Calculated properties

| Compound | Space group | Functional | Volume per atom [Å^3/atom] |
|---|---|---|---|
| Al1 Ge1 Ni2 Si2 | #4 | r2SCAN meta-GGA | 13 |
| Fe12 Pd1 Pt3 | #229 | DFT (PBEsol) | 12 |
| As2 P1 Sb1 Si2 Zn2 | #5 | HSE06 hybrid DFT | 22 |
| ZrNiSi | P63mc | DFT (PBEsol) | 15 |
| MgCd2STe2 | Cm | HSE06 hybrid DFT | 31 |
| PbZnSeTe | P2/m | MACE-MPA-0 (machine-learned potential) | 27 |
| Ga3P2As | Cc | HSE06 hybrid DFT | 21 |
| Pt5 V3 | #38 | MACE-MPA-0 (machine-learned potential) | 15 |